mixed-dimer (2×4) reconstruction of otherwise bare InP(001), reaction C(CH3)3* → H* + CH2C(CH3)2(g) (β-hydride elimination; the group's β H atom goes to a surface P atom that is bonded to its site) at the two atoms of one dimer (In-C(CH3)3 and bare P), 2.77 nm² supercell by r2SCAN+rVV10 => q$_{Bader}$ of the reacting In atom at the TS 0.56 e, q$_{Bader}$ of the reacting P atom at the TS -0.61 e, q$_{Bader}$ of the reacting H atom at the TS -0.06 e
fluorinated bixbyite In$_{2}$O$_{3}$(111), with 10.1 F per nm², etch step *InF4 + *O + HF(g) + H2O(g) → *InF4-F + *O-H + H2O(g) (HF splitting its H-F bond over InF4 and O, with H2O as the proton's relay), cell area 1.78 nm² by r2SCAN+rVV10 (remark: other bonds change too; the surface has many forms, and lower ones may exist; charges from the smooth valence density) => q$_{Bader}$(reacting In) at the TS 2.07 e, q$_{Bader}$(reacting F) at the TS -0.73 e
bare InN(10$\bar{1}$0), reaction Ga(C2H5)3(g) → Ga(C2H5)2* + C2H5* (dissociative adsorption; Ga(C2H5)2 goes to the N atom and C2H5 to the In atom) at two bonded surface atoms (bare In and bare N), 1.61 nm² supercell by r2SCAN+rVV10 => q$_{Bader}$ of the reacting In atom at the TS 1.56 e, q$_{Bader}$ of the reacting N atom at the TS -1.56 e, q$_{Bader}$ of the reacting Ga atom at the TS 1.36 e, q$_{Bader}$ of the reacting C atom at the TS -0.42 e